Simulation summary

molybdenum hemicarbide [Pbcn, orthorhombic], S at a vacancy trap on the C sublattice, S next to 6 Mo / r2SCAN+rVV10 on rescaled r2SCAN geometries (remark: not checked against measurements; the lowest interstitial has a host atom off its site, which may take a high barrier to reach; in the undisturbed crystal it would dissolve less, bind to vacancies more strongly and perhaps move faster) / ZPE-uncorrected E_bind(S_i–vacancy) with attraction taken as positive: 2.04 eV / S–vacancy binding energy (relative to interstitial S, positive for attraction, with r2SCAN ZPE correction): 2.04 eV